Simulation summary

Task: estimate the r2SCAN result for rhombohedral InGaO3 (R3c, no. 161).
Answer: E_form -1.93 eV atom⁻¹

Q: What does r2SCAN give for hexagonal Ti2TaVC4 (P63/mmc, no. 194)?
A: The E_form is -0.82 eV atom⁻¹.

Task: estimate the PBEsol result for RaPo (Pm-3m).
Answer: E_form -1.35 eV atom⁻¹

Q: What does r2SCAN+rVV10 give for Zn4Sb7AsO16 (Pm)?
A: The E_form is -1.51 eV atom⁻¹.

Q: What does vdW-DF-cx give for rhombohedral RhSeBr (R3m, no. 160)?
A: The E_form is -0.42 eV atom⁻¹.

Q: What does r2SCAN give for monoclinic Sc2Si2O7 (P21/c, no. 14)?
A: The E_form is -3.44 eV atom⁻¹.

Task: estimate the r2SCAN result for ScGeAsTe4 (Pnma).
Answer: E_form -0.50 eV atom⁻¹

Task: estimate the r2SCAN+U+rVV10 result for hexagonal V2B2N2(BF4)F3 (P-6c2, no. 188).
Answer: E_form -2.53 eV atom⁻¹